First-principles data

## lead iron cobalt oxide (Pb2FeCoO6) in No. 225
rSCAN results
density of states within about 0.2 eV of the Fermi energy: 0.493 states/eV per atom
near-EF spin polarization: -28.61 %
largest local magnetic moment (spin contribution): 3.042 μB

## perovskite-type GdRh3B, under +3% shear between [110] and [001]
PBEsol results
density of states within about 0.2 eV of the Fermi energy: 0.686 states/eV per atom
near-EF spin polarization: -0.01 %
largest local magnetic moment (spin contribution): 6.806 μB
elastic strain energy: 2.875 meV/atom
shear stress component: 2.122 GPa

## tin tungsten selenide (SnWSe4) in No. 10
LDA results
density of states within about 0.2 eV of the Fermi energy: 0.391 states/eV per atom

## silver indium telluride (AgInTe2) in No. 160, (11-20) plane strained biaxially by +0.8%
PBE results
density of states within about 0.2 eV of the Fermi energy: 0.205 states/eV per atom
average vF: 3.212 10⁵ m/s
elastic strain energy: 0.556 meV/atom
average in-plane normal stress (+ tensile, − compressive): 0.354 GPa

## Na4NiPdAs4 in C2/m
PBEsol results
density of states within about 0.2 eV of the Fermi energy: 0.178 states/eV per atom

## delta′-NbN in P63/mmc
PBEsol results
density of states within about 0.2 eV of the Fermi energy: 0.200 states/eV per atom
average vF: 4.783 10⁵ m/s

## molybdenum cobalt boride (MoCo2B4) in No. 71, (010) plane strained biaxially by +3%
PBEsol results
density of states within about 0.2 eV of the Fermi energy: 0.282 states/eV per atom
average in-plane normal stress (+ tensile, − compressive): 17.27 GPa

## palladium selenide (PdSe) in No. 186
r2SCAN results
density of states within about 0.2 eV of the Fermi energy: 0.854 states/eV per atom
average vF: 4.770 10⁵ m/s
structural energy difference relative to the P42/m form: 275.3 meV/atom

## Si2CGe in No. 160
LDA results
density of states within about 0.2 eV of the Fermi energy: 0.208 states/eV per atom

## SiGe in P63/mmc
AM05 results
remark: doubtful
density of states within about 0.2 eV of the Fermi energy: 0.338 states/eV per atom
average vF: 11.65 10⁵ m/s

## scandium tantalum nitride (ScTaN2) in No. 194, under +1.5% shear between [11-20] and [0001]
PBE results
density of states within about 0.2 eV of the Fermi energy: 0.016 states/eV per atom
elastic strain energy: 1.474 meV/atom
shear stress component: 2.879 GPa

## fcc In
PBEsol+D3(BJ) results
remark: doubtful: the k-mesh, or the interpolation on it, may be too coarse
density of states within about 0.2 eV of the Fermi energy: 0.417 states/eV per atom
average vF: 15.46 10⁵ m/s

## TiSnS2Se2, free-standing 2D crystal
PBE results
density of states within about 0.2 eV of the Fermi energy: 0.232 states/eV per atom

## intermetallic RuCoCdAl in No. 99
TPSS results
density of states within about 0.2 eV of the Fermi energy: 0.965 states/eV per atom
average vF: 2.980 10⁵ m/s
near-EF spin polarization: -49.56 %
largest local magnetic moment (spin contribution): 0.937 μB

## lead rhenium oxide (PbReO3) in No. 186
r2SCAN results
density of states within about 0.2 eV of the Fermi energy: 0.424 states/eV per atom

## copper nickel fluoride (CuNiF4) in No. 65
PBE results
remark: doubtful
density of states within about 0.2 eV of the Fermi energy: 0.598 states/eV per atom
near-EF spin polarization: 93.25 %
largest local magnetic moment (spin contribution): 1.557 μB